Q: What does PBEsol on HSE06 geometries give for a C-on-O substitution neighboring a Ti-on-Hf substitution in ferroelectric orthorhombic HfO2 (charge -1, spin 1/2, on the O site with 3 Hf at a mean 2.10 Å, about C1 symmetry, nucleus: Hf with 6 O at 2.03 to 2.29 Å and 1 C at 2.25 Å, 2.25 Å from the atom with the most spin) (remark: this charge is never the stable one; the electron may be partly the host's own)?
A: The net unpaired spin inside the atomic Voronoi polyhedron is 0.010 electrons.